Calculated properties

Ag₃SeF₂ (010) (space group #71) (thickness t = 5.2 Å) was studied in r2SCAN meta-GGA, where its D(E) averaged from about 0.2 eV below to about 0.2 eV above E_F equals 0.241 states/eV per atom.

Within r2SCAN meta-GGA, a (110) slab of Cu₄Al (slab thickness ca. 12 Å, Miller indices {210} referred to the underlying cubic lattice) is found to have a D(E) averaged from about 0.2 eV below to about 0.2 eV above E_F of 0.305 states/eV per atom.

Within r2SCAN+rVV10, the (010) surface of TiPtGe2 (space group Pmc21) (19.3 Å film) is found to have a D(E) averaged from about 0.2 eV below to about 0.2 eV above E_F of 0.555 states/eV per atom.

The (10-10) surface of Hf2CrB6 (space group P6/mmm) (18.4 Å film) was studied in r2SCAN meta-GGA, where its D(E) averaged from about 0.2 eV below to about 0.2 eV above E_F equals 0.277 states/eV per atom, its spin polarisation near the Fermi level equals 15.39 % and its max. atomic spin moment m_s equals 2.415 μB.

Ir₃Zn (space group #187) was studied in DFT (PBEsol), where its D(E) averaged from about 0.2 eV below to about 0.2 eV above E_F equals 0.910 states/eV per atom, its ⟨v_F⟩ equals 4.162 10⁵ m/s, its shear modulus (VRH average) equals 141.4 GPa, its VRH Young's modulus equals 367.3 GPa, its C11 equals 552.3 GPa and its C12 equals 189.3 GPa.

A (100) slab of Ru₃CoAl₄ (slab thickness ca. 8 Å, Miller indices {110} referred to the underlying cubic lattice) was studied in HSE06 hybrid DFT, where its D(E) averaged from about 0.2 eV below to about 0.2 eV above E_F equals 0.374 states/eV per atom.

MgSc₄PdCu₂ (11-20) (space group #166) (thickness t = 11.7 Å) was studied in HSE12s, where its D(E) averaged from about 0.2 eV below to about 0.2 eV above E_F equals 0.685 states/eV per atom.

Within DFT (PBEsol), V₃C (100) (space group #59) (thickness t = 6.2 Å) is found to have a D(E) averaged from about 0.2 eV below to about 0.2 eV above E_F of 1.111 states/eV per atom, a spin polarisation near the Fermi level of -26.54 % and a max. atomic spin moment m_s of 0.653 μB.

A (10-10) slab of Be₂Re (~11 Å thick) was studied in DFT-LDA, where its D(E) averaged from about 0.2 eV below to about 0.2 eV above E_F equals 0.471 states/eV per atom.

Within DFT (PBEsol), a (11-20) slab of RuCo₂PtAl₄ (thickness ≈ 8 Å, indexed as {110} in the underlying cubic cell, Ga substituted for the outermost Al) (remark: doubtful) is found to have a D(E) averaged from about 0.2 eV below to about 0.2 eV above E_F of 0.599 states/eV per atom.

BaNiSn₂ (11-20) (space group #166) (thickness t = 8.7 Å) was studied in r2SCAN meta-GGA (remark: doubtful), where its D(E) averaged from about 0.2 eV below to about 0.2 eV above E_F equals 0.610 states/eV per atom.

Within HISS, TiSe (11-20) (space group #187) (thickness t = 10.1 Å) is found to have a D(E) averaged from about 0.2 eV below to about 0.2 eV above E_F of 0.180 states/eV per atom.

Ni₃Sn₂Sb (100) (space group #63) (thickness t = 11.8 Å) was studied in r2SCAN meta-GGA, where its D(E) averaged from about 0.2 eV below to about 0.2 eV above E_F equals 0.599 states/eV per atom.

Within vdW-DF-C09, the (001) surface of ZrVGe (space group I4/mmm) (21.6 Å film) is found to have a D(E) averaged from about 0.2 eV below to about 0.2 eV above E_F of 0.637 states/eV per atom.

HfAlC₂ (110) (space group #123) (thickness t = 13.5 Å) was studied in MGGAC, where its D(E) averaged from about 0.2 eV below to about 0.2 eV above E_F equals 0.581 states/eV per atom.

MnP-type VS (110) (thickness t = 8.3 Å) was studied in HSE06 hybrid DFT, where its D(E) averaged from about 0.2 eV below to about 0.2 eV above E_F equals 0.432 states/eV per atom.

A (110) film of Y4RuCu3 (about 7 Å thick, with Zn for the outermost Cu) was studied in DFT (PBEsol) (remark: doubtful), where its D(E) averaged from about 0.2 eV below to about 0.2 eV above E_F equals 0.994 states/eV per atom.

The (001) surface of TaNbGe (space group Pnma) (16.9 Å film) was studied in HSE06 hybrid DFT, where its D(E) averaged from about 0.2 eV below to about 0.2 eV above E_F equals 0.372 states/eV per atom.

Within DFT-LDA, TaV₄Mo₅ (space group #123) is found to have a D(E) averaged from about 0.2 eV below to about 0.2 eV above E_F of 0.772 states/eV per atom.

TiHg (101) (space group #123) (thickness t = 14.4 Å) was studied in HSE06 hybrid DFT, where its D(E) averaged from about 0.2 eV below to about 0.2 eV above E_F equals 0.471 states/eV per atom, its spin polarisation near the Fermi level equals -2.55 % and its max. atomic spin moment m_s equals 1.522 μB.

V₂W₇ (10-10) (space group #164) (thickness t = 15.2 Å) was studied in HSE06 hybrid DFT, where its D(E) averaged from about 0.2 eV below to about 0.2 eV above E_F equals 0.406 states/eV per atom.

Ni₆SiS₂ (100) (space group #107) (thickness t = 6.9 Å) was studied in r2SCAN+rVV10, where its D(E) averaged from about 0.2 eV below to about 0.2 eV above E_F equals 0.722 states/eV per atom.

A (0001) slab of Li (thickness of about 15 Å, with substitution of the outermost Li by Mg) was studied in LDA (VWN), where its D(E) averaged from about 0.2 eV below to about 0.2 eV above E_F equals 0.532 states/eV per atom.

Within HSE12s, a (0001) slab of Ti₃Mo₂ (thickness ≈ 9 Å, indexed as {111} in the underlying cubic cell, Mn substituted for the outermost Ti) is found to have a D(E) averaged from about 0.2 eV below to about 0.2 eV above E_F of 0.551 states/eV per atom.